First-principles data

compound & space group & case & functional & result \\
\hline
SrAl2SiO3N2 & P212121 & at 600 K & DFT (r2SCAN) & cubic forces at classical thermal displacements percent of harmonic 19; four phonon percent of heat carrying phonons scattering 20; tunnelling percent of conductivity 50 \\
SrPt2 & Fd-3m & - & DFT (r2SCAN) & highest phonon energy 23 meV \\
orthorhombic-I HfO2 & Pbca & holes & HSE06 with spin–orbit coupling & Seebeck coefficient at 900 K (doping 1e+18 per cm³) 866 μV/K; Seebeck coefficient at 900 K (doping 1e+19 per cm³) 667 μV/K; Seebeck coefficient at 900 K (doping 1e+20 per cm³) 469 μV/K; Seebeck coefficient at 900 K (doping 1e+21 per cm³) 275 μV/K \\
hafnium titanate (HfTiO$_{4}$) & I4$_{1}$/a, #88 & - & DFT (r2SCAN) & highest polar longitudinal frequency 837 cm-1 \\